Calculated properties

r²SCAN ΔSCF on r²SCAN+rVV10 geometries run on Ru(0001)-p(2×2)-O (θ = 1/4, hcp sites), surface Ru atom (bonded to H, O and 9 Ru, and to B of the adsorbate; 1.0 Å below the adsorbate-free surface's top heavy atom; one of 2 alike) beside reacted B2H6 (split into B2H5 (on Ru) and H (on Ru)), surface coverage 0.99 nm⁻² (remark: its lab check passed, but had no case like this; other products may be lower) finished: binding energy of the Ru 3d5/2 photoemission line (zero at the Fermi level, calibrated using one measured line) = 280.28 eV, ruthenium 3d5/2 core-electron binding energy shift (ΔCEBE) from the same level in the substrate = 0.28 eV, initial-state contribution to the Ru 3d5/2 core-level shift relative to the substrate peak = 0.23 eV, final-state (screening) contribution to the Ru 3d5/2 binding energy shift from the substrate line = 0.05 eV